Computed values

* amorphous SiO2 with 4.1 OH per nm², reaction O-H* + SiHCl3 → O-SiHCl2* + HCl (first ligand exchange), 1.45 nm² cell: r2SCAN+rVV10 (remark: one patch of a glass that a learned potential made) length of the new Si-O bond in the product 1.64 Å, length of the new H-O bond in the product 0.97 Å